{"compound": "triclinic Ag2ZnSiSeS3", "space_group": "P1", "method": "hybrid DFT (HSE06)", "energy of mixing from Ag2ZnSiSe4 and Ag2ZnSiS4 in the I-4 structure [meV/atom]": 3.396}